Relaxed structures from a DFT study of these cases:
- a 2-atom Bi cluster on bare RuAl(110)
- a single Bi adatom on bare RuAl(110)
- a 3-atom Bi cluster on bare RuAl(110)
- a 4-atom Bi cluster on bare RuAl(110)

They can include metastable forms and reference structures, such as a clean host or a free molecule. Learned potentials proposed many of the starting structures, and made any amorphous part.

A slab (Al32BiRu32), relaxed in PBEsol with the first 32 atoms held:
65
Lattice="11.9071 0 0 -5.9535 8.4196 0 0 0 24.8" pbc="T T F"
Al 1.488 0 2
Al 4.465 0 2
Al 7.442 0 2
Al 10.419 0 2
Ru 0 2.105 2
Ru 2.977 2.105 2
Ru 5.954 2.105 2
Ru 8.93 2.105 2
Al -1.488 4.21 2
Al 1.488 4.21 2
Al 4.465 4.21 2
Al 7.442 4.21 2
Ru -2.977 6.315 2
Ru 0 6.315 2
Ru 2.977 6.315 2
Ru 5.954 6.315 2
Ru 0 0 4.105
Ru 2.977 0 4.105
Ru 5.954 0 4.105
Ru 8.93 0 4.105
Al -1.488 2.105 4.105
Al 1.488 2.105 4.105
Al 4.465 2.105 4.105
Al 7.442 2.105 4.105
Ru -2.977 4.21 4.105
Ru 0 4.21 4.105
Ru 2.977 4.21 4.105
Ru 5.954 4.21 4.105
Al -4.465 6.315 4.105
Al -1.488 6.315 4.105
Al 1.488 6.315 4.105
Al 4.465 6.315 4.105
Al 1.489 0.001 6.175
Al 4.465 0 6.188
Al 7.443 -0.001 6.176
Al 10.418 0 6.188
Ru 0.003 2.103 6.19
Ru 2.973 2.103 6.189
Ru 5.951 2.112 6.198
Ru 8.933 2.112 6.198
Al -1.472 4.21 6.156
Al 1.488 4.21 6.191
Al 4.45 4.21 6.156
Al 7.442 4.21 6.24
Ru -2.974 6.308 6.198
Ru 0.004 6.318 6.189
Ru 2.973 6.317 6.19
Ru 5.951 6.308 6.198
Ru 0.024 0.013 8.262
Ru 2.952 0.011 8.262
Al 1.489 2.147 8.308
Al 4.461 2.067 8.305
Al 7.443 2.108 8.267
Al 10.421 2.069 8.305
Ru -2.887 4.21 8.336
Ru -0.039 4.21 8.265
Ru 3.016 4.21 8.264
Ru 5.863 4.209 8.337
Al 1.488 6.272 8.308
Al 7.441 6.311 8.267
Al -1.485 6.352 8.305
Al 4.463 6.351 8.305
Ru 0.024 8.408 8.261
Ru 2.954 8.407 8.262
Bi 7.441 4.209 10.458

A slab (Al32BiRu32, net moment 1.2 μB), relaxed in r2SCAN+rVV10 with the first 32 atoms held:
65
Lattice="11.9071 0 0 -5.9535 8.4196 0 0 0 24.8" pbc="T T F"
Al 1.488 0 2
Al 4.465 0 2
Al 7.442 0 2
Al 10.419 0 2
Ru 0 2.105 2
Ru 2.977 2.105 2
Ru 5.954 2.105 2
Ru 8.93 2.105 2
Al -1.488 4.21 2
Al 1.488 4.21 2
Al 4.465 4.21 2
Al 7.442 4.21 2
Ru -2.977 6.315 2
Ru 0 6.315 2
Ru 2.977 6.315 2
Ru 5.954 6.315 2
Ru 0 0 4.105
Ru 2.977 0 4.105
Ru 5.954 0 4.105
Ru 8.93 0 4.105
Al -1.488 2.105 4.105
Al 1.488 2.105 4.105
Al 4.465 2.105 4.105
Al 7.442 2.105 4.105
Ru -2.977 4.21 4.105
Ru 0 4.21 4.105
Ru 2.977 4.21 4.105
Ru 5.954 4.21 4.105
Al -4.465 6.315 4.105
Al -1.488 6.315 4.105
Al 1.488 6.315 4.105
Al 4.465 6.315 4.105
Al 1.489 0.001 6.182
Al 4.465 0 6.193
Al 10.419 0 6.193
Ru 0.003 2.102 6.193
Ru 2.973 2.102 6.192
Ru 5.952 2.112 6.203
Ru 8.932 2.112 6.202
Al -1.47 4.21 6.16
Al 1.488 4.21 6.196
Al 4.448 4.21 6.16
Al 7.442 4.21 6.245
Ru -2.975 6.308 6.202
Ru 0.004 6.318 6.193
Ru 2.973 6.317 6.193
Ru 5.952 6.308 6.202
Al 1.489 8.419 6.182
Ru 0.022 0.013 8.292
Ru 2.954 0.012 8.292
Al 1.489 2.147 8.291
Al 4.46 2.069 8.287
Al 7.443 2.11 8.253
Al 10.422 2.07 8.287
Ru -0.037 4.21 8.292
Ru 3.014 4.21 8.292
Al 1.488 6.272 8.291
Al 7.441 6.31 8.253
Al -1.484 6.35 8.287
Al 4.462 6.35 8.287
Ru 0.023 8.408 8.292
Ru 2.955 8.407 8.292
Ru -2.886 4.21 8.362
Ru 5.862 4.21 8.362
Bi 7.442 4.209 10.472

A slab (Al32BiRu32), relaxed in RPBE with the first 32 atoms held:
65
Lattice="11.9071 0 0 -5.9535 8.4196 0 0 0 24.8" pbc="T T F"
Al 1.488 0 2
Al 4.465 0 2
Al 7.442 0 2
Al 10.419 0 2
Ru 0 2.105 2
Ru 2.977 2.105 2
Ru 5.954 2.105 2
Ru 8.93 2.105 2
Al -1.488 4.21 2
Al 1.488 4.21 2
Al 4.465 4.21 2
Al 7.442 4.21 2
Ru -2.977 6.315 2
Ru 0 6.315 2
Ru 2.977 6.315 2
Ru 5.954 6.315 2
Ru 0 0 4.105
Ru 2.977 0 4.105
Ru 5.954 0 4.105
Ru 8.93 0 4.105
Al -1.488 2.105 4.105
Al 1.488 2.105 4.105
Al 4.465 2.105 4.105
Al 7.442 2.105 4.105
Ru -2.977 4.21 4.105
Ru 0 4.21 4.105
Ru 2.977 4.21 4.105
Ru 5.954 4.21 4.105
Al -4.465 6.315 4.105
Al -1.488 6.315 4.105
Al 1.488 6.315 4.105
Al 4.465 6.315 4.105
Al 1.489 0 6.235
Al 4.465 0 6.245
Al 7.442 0.001 6.236
Al 10.419 0 6.245
Ru 0.003 2.102 6.239
Ru 2.973 2.102 6.239
Ru 5.952 2.113 6.249
Ru 8.932 2.113 6.249
Al -1.473 4.21 6.216
Al 1.488 4.21 6.246
Al 4.451 4.21 6.216
Ru -2.975 6.307 6.249
Ru 0.003 6.318 6.239
Ru 2.973 6.318 6.239
Ru 5.952 6.307 6.249
Al 7.442 4.21 6.305
Ru 0.021 0.01 8.384
Ru 2.955 0.009 8.384
Al 1.489 2.143 8.405
Al 4.459 2.071 8.402
Al 7.442 2.114 8.366
Al 10.424 2.071 8.402
Ru -0.032 4.21 8.384
Ru 3.009 4.21 8.383
Al -1.483 6.349 8.402
Al 1.488 6.277 8.405
Al 4.46 6.349 8.402
Al 7.441 6.305 8.366
Ru 0.021 8.411 8.384
Ru 2.956 8.41 8.384
Ru -2.89 4.21 8.474
Ru 5.867 4.21 8.474
Bi 7.442 4.21 10.65

A slab (Al32Bi2Ru32), relaxed in PBEsol with the first 32 atoms held:
66
Lattice="11.9071 0 0 -5.9535 8.4196 0 0 0 24.8" pbc="T T F"
Al 1.488 0 2
Al 4.465 0 2
Al 7.442 0 2
Al 10.419 0 2
Ru 0 2.105 2
Ru 2.977 2.105 2
Ru 5.954 2.105 2
Ru 8.93 2.105 2
Al -1.488 4.21 2
Al 1.488 4.21 2
Al 4.465 4.21 2
Al 7.442 4.21 2
Ru -2.977 6.315 2
Ru 0 6.315 2
Ru 2.977 6.315 2
Ru 5.954 6.315 2
Ru 0 0 4.105
Ru 2.977 0 4.105
Ru 5.954 0 4.105
Ru 8.93 0 4.105
Al -1.488 2.105 4.105
Al 1.488 2.105 4.105
Al 4.465 2.105 4.105
Al 7.442 2.105 4.105
Ru -2.977 4.21 4.105
Ru 0 4.21 4.105
Ru 2.977 4.21 4.105
Ru 5.954 4.21 4.105
Al -4.465 6.315 4.105
Al -1.488 6.315 4.105
Al 1.488 6.315 4.105
Al 4.465 6.315 4.105
Al 4.466 0.003 6.179
Ru 0.015 2.105 6.197
Ru 2.979 2.105 6.191
Ru 5.951 2.105 6.191
Ru 8.916 2.105 6.197
Al -1.489 4.214 6.237
Al 1.502 4.214 6.161
Al 4.465 4.207 6.179
Al 7.429 4.214 6.159
Ru -2.971 6.311 6.196
Ru -0.006 6.311 6.196
Ru 2.983 6.319 6.196
Ru 5.948 6.318 6.196
Al -4.452 8.416 6.159
Al 1.475 8.415 6.161
Al 4.466 8.416 6.237
Al -1.488 2.105 8.192
Al 1.5 2.108 8.333
Al 4.465 2.105 8.315
Al 7.43 2.102 8.333
Ru 0.076 4.228 8.33
Ru 2.965 4.215 8.254
Ru 5.968 4.213 8.253
Ru 8.851 4.226 8.33
Al -4.465 6.315 8.317
Al -1.49 6.318 8.305
Al 1.488 6.315 8.318
Al 4.467 6.311 8.305
Ru -5.874 8.403 8.33
Ru -2.991 8.416 8.253
Ru 0.012 8.415 8.254
Ru 2.901 8.402 8.33
Bi 10.421 0.369 10.481
Bi -1.489 3.841 10.481

A slab (Al32Bi2Ru32, net moment 0.8 μB), relaxed in PBEsol with the first 32 atoms held:
66
Lattice="11.9071 0 0 -5.9535 8.4196 0 0 0 24.8" pbc="T T F"
Al 1.488 0 2
Al 4.465 0 2
Al 7.442 0 2
Al 10.419 0 2
Ru 0 2.105 2
Ru 2.977 2.105 2
Ru 5.954 2.105 2
Ru 8.93 2.105 2
Al -1.488 4.21 2
Al 1.488 4.21 2
Al 4.465 4.21 2
Al 7.442 4.21 2
Ru -2.977 6.315 2
Ru 0 6.315 2
Ru 2.977 6.315 2
Ru 5.954 6.315 2
Ru 0 0 4.105
Ru 2.977 0 4.105
Ru 5.954 0 4.105
Ru 8.93 0 4.105
Al -1.488 2.105 4.105
Al 1.488 2.105 4.105
Al 4.465 2.105 4.105
Al 7.442 2.105 4.105
Ru -2.977 4.21 4.105
Ru 0 4.21 4.105
Ru 2.977 4.21 4.105
Ru 5.954 4.21 4.105
Al -4.465 6.315 4.105
Al -1.488 6.315 4.105
Al 1.488 6.315 4.105
Al 4.465 6.315 4.105
Al 1.489 0.003 6.179
Al 4.465 0.001 6.183
Al 10.419 0 6.183
Ru 0.002 2.108 6.19
Ru 2.974 2.108 6.191
Ru 5.951 2.107 6.192
Ru 8.934 2.107 6.192
Al -1.489 4.21 6.171
Al 1.488 4.21 6.184
Al 4.465 4.21 6.172
Al 7.442 4.21 6.238
Ru -2.974 6.313 6.192
Ru 0.002 6.312 6.191
Ru 2.974 6.311 6.191
Ru 5.951 6.313 6.192
Al 1.489 8.417 6.179
Ru 0.006 0.013 8.258
Ru 2.971 0.014 8.258
Al 1.488 2.13 8.306
Al 4.47 2.091 8.311
Al 7.443 2.088 8.258
Al 10.415 2.088 8.31
Ru -2.928 4.21 8.341
Ru -0.024 4.21 8.255
Ru 2.997 4.21 8.255
Ru 5.906 4.21 8.34
Al -4.465 6.332 8.258
Al -1.492 6.331 8.31
Al 1.488 6.29 8.306
Al 4.47 6.329 8.311
Ru 0.006 8.407 8.258
Ru 2.972 8.406 8.258
Bi 7.424 4.213 10.556
Bi 7.588 4.244 13.292

A slab (Al32Bi2Ru32, net moment 1.8 μB), relaxed in r2SCAN+rVV10 with the first 32 atoms held:
66
Lattice="11.9071 0 0 -5.9535 8.4196 0 0 0 24.8" pbc="T T F"
Al 1.488 0 2
Al 4.465 0 2
Al 7.442 0 2
Al 10.419 0 2
Ru 0 2.105 2
Ru 2.977 2.105 2
Ru 5.954 2.105 2
Ru 8.93 2.105 2
Al -1.488 4.21 2
Al 1.488 4.21 2
Al 4.465 4.21 2
Al 7.442 4.21 2
Ru -2.977 6.315 2
Ru 0 6.315 2
Ru 2.977 6.315 2
Ru 5.954 6.315 2
Ru 0 0 4.105
Ru 2.977 0 4.105
Ru 5.954 0 4.105
Ru 8.93 0 4.105
Al -1.488 2.105 4.105
Al 1.488 2.105 4.105
Al 4.465 2.105 4.105
Al 7.442 2.105 4.105
Ru -2.977 4.21 4.105
Ru 0 4.21 4.105
Ru 2.977 4.21 4.105
Ru 5.954 4.21 4.105
Al -4.465 6.315 4.105
Al -1.488 6.315 4.105
Al 1.488 6.315 4.105
Al 4.465 6.315 4.105
Al 4.465 0.003 6.185
Ru 0.013 2.105 6.205
Ru 2.981 2.105 6.192
Ru 5.949 2.105 6.192
Ru 8.918 2.105 6.205
Al -1.488 4.213 6.243
Al 1.506 4.213 6.162
Al 4.465 4.207 6.185
Al 7.424 4.213 6.162
Ru -2.971 6.309 6.199
Ru -0.006 6.309 6.199
Ru 2.983 6.321 6.199
Ru 5.947 6.321 6.199
Al -4.447 8.416 6.162
Al 1.471 8.416 6.163
Al 4.465 8.417 6.243
Al -1.488 2.105 8.196
Al 1.509 2.106 8.304
Al 4.465 2.105 8.299
Al 7.422 2.104 8.304
Ru 2.967 4.216 8.28
Ru 5.964 4.215 8.28
Al -4.465 6.315 8.294
Al -1.489 6.316 8.29
Al 1.489 6.315 8.294
Al 4.466 6.314 8.29
Ru -2.988 8.415 8.28
Ru 0.01 8.414 8.28
Ru 0.079 4.226 8.351
Ru 8.85 4.226 8.351
Ru -5.873 8.404 8.351
Ru 2.898 8.403 8.351
Bi 10.42 0.352 10.497
Bi -1.489 3.858 10.497

A slab (Al32Bi2Ru32), relaxed in RPBE with the first 32 atoms held:
66
Lattice="11.9071 0 0 -5.9535 8.4196 0 0 0 24.8" pbc="T T F"
Al 1.488 0 2
Al 4.465 0 2
Al 7.442 0 2
Al 10.419 0 2
Ru 0 2.105 2
Ru 2.977 2.105 2
Ru 5.954 2.105 2
Ru 8.93 2.105 2
Al -1.488 4.21 2
Al 1.488 4.21 2
Al 4.465 4.21 2
Al 7.442 4.21 2
Ru -2.977 6.315 2
Ru 0 6.315 2
Ru 2.977 6.315 2
Ru 5.954 6.315 2
Ru 0 0 4.105
Ru 2.977 0 4.105
Ru 5.954 0 4.105
Ru 8.93 0 4.105
Al -1.488 2.105 4.105
Al 1.488 2.105 4.105
Al 4.465 2.105 4.105
Al 7.442 2.105 4.105
Ru -2.977 4.21 4.105
Ru 0 4.21 4.105
Ru 2.977 4.21 4.105
Ru 5.954 4.21 4.105
Al -4.465 6.315 4.105
Al -1.488 6.315 4.105
Al 1.488 6.315 4.105
Al 4.465 6.315 4.105
Al 4.466 0.002 6.233
Ru 2.979 2.105 6.242
Ru 5.951 2.105 6.242
Al 1.501 4.213 6.218
Al 4.465 4.208 6.233
Al 7.43 4.213 6.217
Ru -2.972 6.307 6.247
Ru -0.005 6.307 6.247
Ru 2.982 6.322 6.247
Ru 5.949 6.322 6.247
Al -4.453 8.416 6.217
Al 1.476 8.416 6.218
Ru 0.011 2.105 6.255
Ru 8.919 2.105 6.255
Al -1.488 4.211 6.301
Al 4.465 8.418 6.301
Al -1.488 2.105 8.314
Al 1.507 2.107 8.431
Al 4.465 2.105 8.415
Al 7.424 2.103 8.431
Ru 2.97 4.216 8.369
Ru 5.961 4.215 8.369
Al -4.465 6.315 8.414
Al -1.489 6.312 8.401
Al 1.489 6.315 8.415
Al 4.466 6.318 8.401
Ru -2.985 8.414 8.369
Ru 0.007 8.413 8.37
Ru 0.075 4.223 8.46
Ru 8.854 4.223 8.461
Ru -5.877 8.407 8.46
Ru 2.902 8.406 8.46
Bi 10.42 0.345 10.672
Bi -1.489 3.862 10.672

A slab (Al32Bi2Ru32, net moment 1.4 μB), relaxed in r2SCAN+rVV10 with the first 32 atoms held:
66
Lattice="11.9071 0 0 -5.9535 8.4196 0 0 0 24.8" pbc="T T F"
Al 1.488 0 2
Al 4.465 0 2
Al 7.442 0 2
Al 10.419 0 2
Ru 0 2.105 2
Ru 2.977 2.105 2
Ru 5.954 2.105 2
Ru 8.93 2.105 2
Al -1.488 4.21 2
Al 1.488 4.21 2
Al 4.465 4.21 2
Al 7.442 4.21 2
Ru -2.977 6.315 2
Ru 0 6.315 2
Ru 2.977 6.315 2
Ru 5.954 6.315 2
Ru 0 0 4.105
Ru 2.977 0 4.105
Ru 5.954 0 4.105
Ru 8.93 0 4.105
Al -1.488 2.105 4.105
Al 1.488 2.105 4.105
Al 4.465 2.105 4.105
Al 7.442 2.105 4.105
Ru -2.977 4.21 4.105
Ru 0 4.21 4.105
Ru 2.977 4.21 4.105
Ru 5.954 4.21 4.105
Al -4.465 6.315 4.105
Al -1.488 6.315 4.105
Al 1.488 6.315 4.105
Al 4.465 6.315 4.105
Al 7.449 0.004 6.189
Al 10.414 0.004 6.187
Ru 0.007 2.106 6.201
Ru 2.976 2.095 6.186
Ru 5.946 2.104 6.203
Ru 8.933 2.125 6.206
Al -1.48 4.211 6.234
Al 1.514 4.209 6.152
Al 4.442 4.208 6.151
Al 7.431 4.209 6.236
Ru -2.981 6.296 6.206
Ru 0.01 6.315 6.203
Ru 2.978 6.323 6.186
Ru 5.946 6.313 6.2
Al -4.462 8.416 6.186
Al -1.494 8.414 6.191
Ru 0 0.005 8.279
Ru 5.958 0 8.283
Ru 8.933 0.007 8.292
Al -1.475 2.116 8.269
Al 1.506 2.102 8.294
Al 4.44 2.088 8.293
Al 7.438 2.105 8.258
Ru 0.1 4.214 8.328
Ru 2.982 4.21 8.282
Ru 5.85 4.205 8.333
Al -1.484 6.327 8.253
Al 1.519 6.323 8.292
Al 4.448 6.327 8.293
Al 7.421 6.309 8.264
Ru -2.986 8.416 8.291
Ru -2.979 4.213 8.459
Bi 7.2 4.128 10.568
Bi -1.244 4.338 10.567

A slab (Al32Bi2Ru32, net moment 1 μB), relaxed in RPBE with the first 32 atoms held:
66
Lattice="11.9071 0 0 -5.9535 8.4196 0 0 0 24.8" pbc="T T F"
Al 1.488 0 2
Al 4.465 0 2
Al 7.442 0 2
Al 10.419 0 2
Ru 0 2.105 2
Ru 2.977 2.105 2
Ru 5.954 2.105 2
Ru 8.93 2.105 2
Al -1.488 4.21 2
Al 1.488 4.21 2
Al 4.465 4.21 2
Al 7.442 4.21 2
Ru -2.977 6.315 2
Ru 0 6.315 2
Ru 2.977 6.315 2
Ru 5.954 6.315 2
Ru 0 0 4.105
Ru 2.977 0 4.105
Ru 5.954 0 4.105
Ru 8.93 0 4.105
Al -1.488 2.105 4.105
Al 1.488 2.105 4.105
Al 4.465 2.105 4.105
Al 7.442 2.105 4.105
Ru -2.977 4.21 4.105
Ru 0 4.21 4.105
Ru 2.977 4.21 4.105
Ru 5.954 4.21 4.105
Al -4.465 6.315 4.105
Al -1.488 6.315 4.105
Al 1.488 6.315 4.105
Al 4.465 6.315 4.105
Al 1.489 0.002 6.236
Al 4.465 0.001 6.24
Al 10.418 0 6.24
Ru 0.002 2.107 6.242
Ru 2.975 2.108 6.242
Ru 5.951 2.11 6.244
Ru 8.934 2.109 6.244
Al -1.489 4.21 6.23
Al 1.488 4.21 6.238
Al 4.467 4.21 6.232
Ru -2.973 6.311 6.244
Ru 0.002 6.313 6.242
Ru 2.975 6.312 6.242
Ru 5.951 6.31 6.244
Al 1.489 8.417 6.236
Al 7.442 4.21 6.306
Ru 0.005 0.01 8.377
Ru 2.972 0.011 8.378
Al 1.487 2.126 8.406
Al 4.467 2.092 8.41
Al 7.443 2.097 8.353
Al 10.417 2.09 8.409
Ru -0.019 4.21 8.373
Ru 2.991 4.21 8.372
Al -4.464 6.324 8.353
Al -1.49 6.33 8.409
Al 1.487 6.294 8.406
Al 4.467 6.327 8.41
Ru 0.005 8.41 8.377
Ru 2.972 8.409 8.378
Ru -2.927 4.21 8.479
Ru 5.906 4.21 8.481
Bi 7.426 4.213 10.756
Bi 7.601 4.253 13.562

A slab (Al32Bi3Ru32), relaxed in PBEsol with the first 32 atoms held:
67
Lattice="11.9071 0 0 -5.9535 8.4196 0 0 0 24.8" pbc="T T F"
Al 1.488 0 2
Al 4.465 0 2
Al 7.442 0 2
Al 10.419 0 2
Ru 0 2.105 2
Ru 2.977 2.105 2
Ru 5.954 2.105 2
Ru 8.93 2.105 2
Al -1.488 4.21 2
Al 1.488 4.21 2
Al 4.465 4.21 2
Al 7.442 4.21 2
Ru -2.977 6.315 2
Ru 0 6.315 2
Ru 2.977 6.315 2
Ru 5.954 6.315 2
Ru 0 0 4.105
Ru 2.977 0 4.105
Ru 5.954 0 4.105
Ru 8.93 0 4.105
Al -1.488 2.105 4.105
Al 1.488 2.105 4.105
Al 4.465 2.105 4.105
Al 7.442 2.105 4.105
Ru -2.977 4.21 4.105
Ru 0 4.21 4.105
Ru 2.977 4.21 4.105
Ru 5.954 4.21 4.105
Al -4.465 6.315 4.105
Al -1.488 6.315 4.105
Al 1.488 6.315 4.105
Al 4.465 6.315 4.105
Al 10.421 0.001 6.149
Al 1.503 4.206 6.139
Al 1.495 0 6.189
Al 7.444 0.003 6.241
Ru 0.006 2.108 6.201
Ru 2.977 2.102 6.194
Ru 5.939 2.107 6.196
Ru 8.941 2.119 6.197
Al -1.479 4.214 6.236
Al 4.451 4.217 6.163
Al 7.436 4.221 6.224
Ru -2.98 6.301 6.197
Ru 0.012 6.315 6.201
Ru 2.969 6.323 6.192
Ru 5.951 6.321 6.196
Al -1.499 8.416 6.153
Al 7.441 2.1 8.198
Ru 2.93 4.2 8.246
Ru 5.895 8.391 8.243
Ru 5.857 0 8.333
Al 1.493 2.023 8.328
Al -1.478 2.128 8.295
Al 4.454 2.148 8.341
Ru 0.127 4.199 8.314
Ru 5.892 4.238 8.31
Al -1.473 6.287 8.273
Al 4.433 6.27 8.32
Al -4.467 6.351 8.307
Al 1.493 6.362 8.308
Ru -2.915 8.414 8.259
Ru 3.077 8.407 8.332
Ru -2.99 4.234 8.418
Bi 7.453 0.369 10.49
Bi -1.294 4.259 10.537
Bi 7.229 3.736 10.584

A slab (Al32Bi3Ru32), relaxed in PBEsol with the first 32 atoms held:
67
Lattice="11.9071 0 0 -5.9535 8.4196 0 0 0 24.8" pbc="T T F"
Al 1.488 0 2
Al 4.465 0 2
Al 7.442 0 2
Al 10.419 0 2
Ru 0 2.105 2
Ru 2.977 2.105 2
Ru 5.954 2.105 2
Ru 8.93 2.105 2
Al -1.488 4.21 2
Al 1.488 4.21 2
Al 4.465 4.21 2
Al 7.442 4.21 2
Ru -2.977 6.315 2
Ru 0 6.315 2
Ru 2.977 6.315 2
Ru 5.954 6.315 2
Ru 0 0 4.105
Ru 2.977 0 4.105
Ru 5.954 0 4.105
Ru 8.93 0 4.105
Al -1.488 2.105 4.105
Al 1.488 2.105 4.105
Al 4.465 2.105 4.105
Al 7.442 2.105 4.105
Ru -2.977 4.21 4.105
Ru 0 4.21 4.105
Ru 2.977 4.21 4.105
Ru 5.954 4.21 4.105
Al -4.465 6.315 4.105
Al -1.488 6.315 4.105
Al 1.488 6.315 4.105
Al 4.465 6.315 4.105
Al 7.424 0.002 6.145
Al 1.471 4.208 6.143
Ru -2.938 6.315 6.146
Al 4.472 0.01 6.184
Ru 0.002 2.09 6.196
Ru 2.975 2.111 6.201
Ru 5.955 2.12 6.195
Ru 8.929 2.099 6.202
Al -1.482 4.199 6.185
Al 7.44 4.212 6.2
Ru -0.001 6.314 6.184
Ru 2.97 6.315 6.189
Ru 5.932 6.315 6.204
Al -4.467 8.417 6.199
Al 10.428 0.002 6.256
Al 4.474 4.209 6.256
Al -4.37 6.314 8.131
Ru 3.011 0.002 8.267
Ru 5.987 0.003 8.256
Ru 8.82 0.028 8.307
Al 1.465 2.041 8.312
Al -1.456 2.109 8.275
Al 4.495 2.104 8.274
Al 7.416 2.165 8.312
Ru -2.945 4.206 8.267
Ru 0.04 4.207 8.255
Ru 2.861 4.184 8.307
Al -1.461 6.312 8.297
Al 1.487 6.319 8.319
Al 4.378 6.314 8.268
Ru 5.992 4.27 8.448
Ru 5.993 8.359 8.447
Bi 10.177 0.104 10.572
Bi 4.22 4.104 10.571
Bi 6.454 6.311 10.628

A slab (Al32Bi3Ru32), relaxed in PBEsol with the first 32 atoms held:
67
Lattice="11.9071 0 0 -5.9535 8.4196 0 0 0 24.8" pbc="T T F"
Al 1.488 0 2
Al 4.465 0 2
Al 7.442 0 2
Al 10.419 0 2
Ru 0 2.105 2
Ru 2.977 2.105 2
Ru 5.954 2.105 2
Ru 8.93 2.105 2
Al -1.488 4.21 2
Al 1.488 4.21 2
Al 4.465 4.21 2
Al 7.442 4.21 2
Ru -2.977 6.315 2
Ru 0 6.315 2
Ru 2.977 6.315 2
Ru 5.954 6.315 2
Ru 0 0 4.105
Ru 2.977 0 4.105
Ru 5.954 0 4.105
Ru 8.93 0 4.105
Al -1.488 2.105 4.105
Al 1.488 2.105 4.105
Al 4.465 2.105 4.105
Al 7.442 2.105 4.105
Ru -2.977 4.21 4.105
Ru 0 4.21 4.105
Ru 2.977 4.21 4.105
Ru 5.954 4.21 4.105
Al -4.465 6.315 4.105
Al -1.488 6.315 4.105
Al 1.488 6.315 4.105
Al 4.465 6.315 4.105
Ru -0.022 2.101 6.173
Ru 2.977 2.079 6.217
Ru 5.976 2.101 6.173
Ru 8.93 2.116 6.183
Al -1.492 4.221 6.182
Al 1.498 4.204 6.193
Al 4.455 4.204 6.193
Al 7.445 4.221 6.182
Ru -2.977 6.341 6.203
Ru 0.007 6.316 6.201
Ru 2.977 6.306 6.191
Ru 5.946 6.316 6.201
Al -4.473 8.418 6.243
Al -1.48 8.418 6.243
Al 1.512 8.417 6.151
Al 4.441 8.417 6.151
Al 1.394 2.075 8.224
Al 4.559 2.075 8.224
Al 7.459 2.113 8.308
Al 10.402 2.113 8.308
Ru 2.977 4.135 8.341
Ru -0.019 4.22 8.256
Ru 5.973 4.22 8.256
Ru 8.93 4.207 8.261
Al -4.456 6.325 8.283
Al -1.497 6.325 8.283
Al 1.53 6.268 8.315
Al 4.423 6.267 8.315
Ru 0.117 8.397 8.308
Ru 2.977 8.413 8.262
Ru 5.836 8.397 8.309
Ru 2.977 0.029 8.509
Bi 1.176 0.006 10.625
Bi 4.778 0.006 10.625
Bi 2.977 2.62 10.614

A slab (Al32Bi3Ru32), relaxed in PBEsol with the first 32 atoms held:
67
Lattice="11.9071 0 0 -5.9535 8.4196 0 0 0 24.8" pbc="T T F"
Al 1.488 0 2
Al 4.465 0 2
Al 7.442 0 2
Al 10.419 0 2
Ru 0 2.105 2
Ru 2.977 2.105 2
Ru 5.954 2.105 2
Ru 8.93 2.105 2
Al -1.488 4.21 2
Al 1.488 4.21 2
Al 4.465 4.21 2
Al 7.442 4.21 2
Ru -2.977 6.315 2
Ru 0 6.315 2
Ru 2.977 6.315 2
Ru 5.954 6.315 2
Ru 0 0 4.105
Ru 2.977 0 4.105
Ru 5.954 0 4.105
Ru 8.93 0 4.105
Al -1.488 2.105 4.105
Al 1.488 2.105 4.105
Al 4.465 2.105 4.105
Al 7.442 2.105 4.105
Ru -2.977 4.21 4.105
Ru 0 4.21 4.105
Ru 2.977 4.21 4.105
Ru 5.954 4.21 4.105
Al -4.465 6.315 4.105
Al -1.488 6.315 4.105
Al 1.488 6.315 4.105
Al 4.465 6.315 4.105
Al 1.481 0.001 6.179
Al 4.473 0 6.18
Al 7.435 0 6.179
Al 10.426 0.001 6.179
Ru 0 2.112 6.185
Ru 2.973 2.102 6.194
Ru 5.954 2.119 6.19
Ru 8.934 2.102 6.194
Al -1.495 4.21 6.176
Al 1.495 4.21 6.176
Al 4.464 4.21 6.234
Al 7.444 4.21 6.234
Ru -2.973 6.318 6.194
Ru 0 6.308 6.185
Ru 2.973 6.318 6.194
Ru 5.953 6.301 6.19
Ru 2.976 0 8.248
Ru 8.93 0 8.247
Ru -0.001 4.21 8.235
Ru -0.001 0.016 8.261
Al -1.482 2.106 8.304
Al 1.48 2.107 8.304
Al 4.479 2.085 8.267
Al 7.429 2.088 8.267
Ru -2.931 4.209 8.317
Ru 2.932 4.21 8.317
Al -1.482 6.315 8.304
Al 1.482 6.312 8.304
Al 4.478 6.332 8.268
Al 7.428 6.332 8.267
Ru 0.003 8.403 8.261
Ru 5.954 4.21 8.457
Bi 4.176 4.197 10.612
Bi 7.732 4.216 10.612
Bi 5.954 4.172 12.906
